Calculated properties

K4NaLiB2P4 (Cm) by DFT-HSE06 (remark: doubtful: it includes the strain energy of another functional's geometry) => enthalpy of mixing ΔH_mix from the C2/m end members K2NaBP2 and K2LiBP2 5.461 meV per atom